{"formula": "breaking of the Ta-O bond in a cluster model of Ta₂O₅, TaO(OH)₂-OTaO(OH)₂, on reaction with H₂PO₄⁻ in the aqueous phase", "case": "3 further explicit waters, etchant at 1 mol/L, a path on which the metal first binds the new group", "xc": "ωB97M-V/SMD//B3LYP-D4", "remark": "this method missed its lab check; the metal has fewer neighbors than in many solids, so may react far more easily than its film; the metal may hold too few waters; ωB97M-V's barriers on metals are below measured ones; forms with a further bridge, which can be much lower, were left out", "gas-phase electronic part of the Gibbs energy barrier at 25 °C [kJ/mol]": 85.5, "continuum solvation part of the Gibbs energy barrier at 25 °C [kJ/mol]": -23.7, "zero-point part of the Gibbs energy barrier at 25 °C [kJ/mol]": -2.2, "thermal enthalpy part of the Gibbs energy barrier at 25 °C [kJ/mol]": -2.1, "entropic (-TΔS) part of the Gibbs energy barrier at 25 °C [kJ/mol]": 2.5}